Calculated properties

compound  symmetry  method  result
Zn₂Cd₂NaP₃  No. 166  r²SCAN  electron effective mass 0.32 electron masses
CuBiS  No. 62  r²SCAN  nearest neighbours (Cu–S) 2.26 Å; nearest neighbours (Bi–S) 2.64 Å
V₂CsS₃  No. 63  r2SCAN+rVV10  nearest neighbours (V–S) 2.25 Å; nearest neighbours (Cs–S) 3.61 Å
AlGaCuTa  No. 47  r²SCAN  unscreened plasma energy of free electrons 5.18 eV; least unscreened plasma energy over polarisations 5.02 eV; lowest plasmon 17.67 eV; sunlight absorbed by an opaque piece 49 %; daylight through a 10 nm film 26 %; width of hyperbolic range 0.00 eV
PuThO₄  No. 166  r2SCAN+U  field gradient Vzz (Th) 6.13 ×10²¹ V/m²; field gradient's asymmetry (Th) 0.00; quadrupole coupling size (Th) 461 MHz; highest NQR line (Th) 138 MHz
K₂HBO₂  No. 36  r²SCAN  energy above hull 54 meV/atom; cohesive energy 4.35 eV/atom; density 2.22 g/cm³
ordered ScMg₀.₅Zn₂.₅  No. 38  r²SCAN  interband ε2 (3 eV) 12; interband ε2 (5 eV) 9.7
LaBiO4  I41/a  r²SCAN  volume 15 Å³ per atom
Sn₂ZnTb  No. 129  r²SCAN  permittivity at 633 nm (ε1) 4.9; permittivity at 633 nm (ε2) 24
BaZn2Ti2O7  Imm2  r²SCAN  bulk modulus 107 GPa
In₂Ni₉Fe  No. 123  HSE  calculated band gap 0.0 eV
UFeBr₆  No. 12  r2SCAN+U+rVV10  calculated least direct gap 1.05 eV; calculated band gap with spin-orbit coupling 0.86 eV
Pd3Pt2Cu6  R-3m  r²SCAN  states at Fermi level with spin-orbit coupling 0.42 per eV per atom
AgMg₆La₂  No. 12  r²SCAN  formation energy -0.1 eV per atom
CrRb₂As₂  No. 72  r2SCAN+rVV10  plasma frequency 1.76 eV; rms Fermi velocity 2.29 ×10⁵ m/s; resistivity times mean free path 42.5 ×10⁻¹⁶ Ω m²; lowest plasma frequency 0.73 eV; highest plasma frequency 2.86 eV; resistivity times mean free path along best axis 19.2 ×10⁻¹⁶ Ω m²
TiHg₃O₂F₆  No. 166  r2SCAN+rVV10  electrons per atom (filled shells, F 2p) 5.6; band centre from the valence band top (filled shells, F 2p) -4.28 eV